Calculated properties

1. BaCu2GeS4 (P3121): r2SCAN me* 0.31 m_e
2. AgBaSF (P4/nmm): r2SCAN me* 0.44 m_e
3. C12H11Cl2N3Zn (P-1): r²SCAN+rVV10 me* 5.20 m_e
4. C10H8CdN2O2S2 (P21/c): r²SCAN+rVV10 me* 7.10 m_e
5. YPm2Tl3Se6 (C2/m): r²SCAN+rVV10 me* 0.76 m_e
6. CdK3B5O10 (P21/c): r2SCAN me* 0.61 m_e
7. PtLi2F6 (P42/mnm): r2SCAN me* 2.50 m_e
8. C2H8NO5P (P21/c): r²SCAN+rVV10 me* 7.30 m_e